DFT results

Task: estimate the HSE06 on r2SCAN geometries result for an O atom (bonded to 2 In and 1 Ga; to 2 In and 2 Ga without the defect; 3.50 Å from the defect) at interstitial H (charge +1; as a hydroxyl; nearest metals Zn at 2.3 Å, Zn at 2.4 Å, Zn at 2.5 Å, In at 2.5 Å and In at 2.7 Å) in non-crystalline InGaZnO4 (remark: such values missed their lab check; a learned potential made the glass).
Answer: ¹⁷O QCC (C_Q) 3.60 MHz